We ran PBEsol ΔSCF on r2SCAN geometries on a Hf atom (bonded to 7 O at 2.09 to 2.23 Å and 1 N at 2.66 Å; 2.6 Å into the amorphous HfO2 from the electrode's outer plane) in a stack of sandwich of non-crystalline HfO$_2$ between TiN(001) slabs (oxygen content raised by 5.2 atoms per nm²) (remark: atoms' shifts narrowly missed their lab check; one small model of the interface; the stack has a lower, rebuilt form; the shift's zero is unsure by a few tenths of an eV; the frozen core made Hf's shifts 21% too large in test molecules) and found that its ΔBE(Hf 4f) vs. the mean in amorphous HfO$_2$ at 3–5.5 Å from the metal is -0.11 eV, its initial-state Hf 4f core-level BE shift (zero at the mean line 3–5.5 Å from the metal in amorphous HfO$_2$) is 0.04 eV and its total minus initial-state Hf 4f core-level shift (both relative to the mean line in amorphous HfO$_2$ at 3 to 5.5 Å from the metal) is -0.15 eV.
When SiH$_2$CH$_3$(a) → SiHCH$_3$(a) + H(a) on the W(110) facet is calculated with r2SCAN+rVV10//rev-vdW-DF2 (remark: not checked against measurements), the reaction energy for separately adsorbed reactants and products is -0.45 eV.
We ran GGA-PBEsol on the (11-26)[1-100] symmetric tilt grain boundary in hcp Zr (remark: not checked against measurements; a lower structure may exist; the work of separation may be too high; may not be converged; may depend on the cell's size) and found that its work of separation into two free surfaces is 3.41 J m⁻².
We ran transition-state theory on r2SCAN+rVV10 on tricarbonyl(trimethylenemethane)ruthenium adsorbed on a full inhibitor layer of butanethiol (bound by BuSH + OH* → C4H9S* + H2O; 5.2 per nm²), less one molecule per cell, on non-crystalline InGaZnO$_4$ with 6.9 surface OH groups per square nanometer (A = 1.16 nm², P = 10 Pa) (remark: not checked against measurements; one patch of a glass that a learned potential made; the slab has a lower form; with estimated vibrations) and found that its log₁₀ of the equilibrium fractional surface coverage of the undissociated molecule at 250 °C, reactions excluded is -9.7.
When the aqueous cleavage of the Si-N bond of Si(NH2)2F-NHSiH3 (a cluster model of silicon nitride) by NH2OH (by its O) (3 further explicit waters, etchant at 1 mol/L, associative path) is calculated with PBE0-D3(BJ)/SMD//B3LYP-D4 (remark: this method missed its lab check; the change with temperature is unreliable; probably overstates the barrier, as another protonated group would leave first; ωB97M-V's Si-N barriers are far below those from measured etch rates), the log10 of the reaction rate per bond in 1/s from the Eyring equation at 80 °C with 1 M etchant is 4.8.
When the aqueous cleavage of the Zn-O bond of Zn(OH)(H2O)2-OSn(OH)3 (a cluster model of an oxide of In, Ga, Zn or Sn, such as IGZO or ITO) by oxalic acid (3 further explicit waters, etchant at 1 mol/L, a path on which the metal first binds the new group) is calculated with r2SCAN-D4/SMD//B3LYP-D4 (remark: this method missed its lab check; includes the metal's uptake of water; the metal may hold too few waters; forms with a further bridge, which can be much lower, were left out), the Gibbs free energy of the reactant complex relative to the separated reactants at 25 °C is -130.3 kJ mol⁻¹, the free energy of the Zn–O bond-forming transition state TS1 relative to the isolated reactants at 25 °C is -116.9 kJ mol⁻¹, the G$_{rel}$ of the 1st intermediate (intact bond, new metal-bound group other than H2O, T = 25 °C, referenced to separated reactants) is -150.9 kJ mol⁻¹, the ΔG of the second intermediate vs. separated reactants (bond intact, new ligand other than H2O on the metal, 25 °C) is -135.7 kJ mol⁻¹, the ΔG‡ for Zn-O bond cleavage via TS3 measured from the separated reactants at 25 °C is -120.7 kJ mol⁻¹ and the ΔG(separated reactants → product complex) at 25 °C is -128.3 kJ mol⁻¹.
We ran r²SCAN on Co interstitial in a-GeSe$_2$ (charge state +1, averaged over cells) (remark: a learned potential made the glass) and found that its Co Bader charge, transition-state configuration of migration is 0.60 e, its total magnetization at the diffusion saddle point is 2 Bohr magnetons, its d$_{min}$(Co–X), X = any atom, migration saddle point is 2.37 Å and its glass strain energy at the top of the migration barrier is 0.45 eV.
We ran r2SCAN + transition-state theory with a kT/h prefactor on an O vacancy near the interface of amorphous Al2O3 on amorphous InGaZnO4 (1.5 Å into the amorphous InGaZnO4 from interface 1, total charge +2, reaction: H in the O vacancy + H on a nearby anion → the vacancy + H2) (remark: one path at one site in one model; not checked against measurements) and found that its order of magnitude, log10(k/s⁻¹), of the forward rate with zero-point vibrational energy correction at 125 °C is -2.7 and its order of magnitude, log10(k/s⁻¹), of the forward rate with zero-point vibrational energy correction at 400 °C is 3.9.